{"compound": "CoPd3Ni2Si3", "space_group": "I-4m2", "system": "at 3 GPa", "method": "LDA", "density of electronic states g(E) within roughly 0.2 eV on either side of the Fermi level [states/eV per atom]": 0.655}